Computed values

At the the RPA on a second structure type (on r2SCAN's orbitals) level, rhodium palladium phosphide (RhPdP) [P4/nmm] shows a relative energy of the half-Heusler form by the RPA of 86 meV per atom.